| Crystal | Symmetry | System | Functional | Average Mössbauer isomer shift (IS) referenced to CaSnO3 or SnO2 [mm/s] |
|---|---|---|---|---|
| Sn2CuCa | P2_1/m | 119Sn Mössbauer spectrum | r²SCAN | 1.94 |
| SrNiSn4 | Cmcm | 119Sn Mössbauer spectrum | r²SCAN | 2.36 |
| MgCoSn2V3(PO4)6 | P1 | 119Sn Mössbauer spectrum | r²SCAN | 3.80 |
| Y4MnSn8 | Pmm2 | 119Sn Mössbauer spectrum | r²SCAN | 2.10 |
| SrAlSn3 | C2/m | 119Sn Mössbauer spectrum | r²SCAN | 2.37 |
| Sn5Rh3Y2 | Cmc2_1 | 119Sn Mössbauer spectrum | r²SCAN | 1.79 |
| Sn3TlNa5 | P2_1/c | 119Sn Mössbauer spectrum | r²SCAN | 2.23 |
| Ba4Sn2O | P21/m | 119Sn Mössbauer spectrum | r²SCAN | 1.99 |
| Sn6V6Er | P6/mmm | 119Sn Mössbauer spectrum | r²SCAN | 1.78 |
| Sn3Ga2La3 | Cmcm | 119Sn Mössbauer spectrum | r²SCAN | 2.04 |
| Ir2CuSn4 | R-3m | 119Sn Mössbauer spectrum | r²SCAN | 1.78 |
| Sn7Pd2Ba3 | Cmmm | 119Sn Mössbauer spectrum | r²SCAN | 2.29 |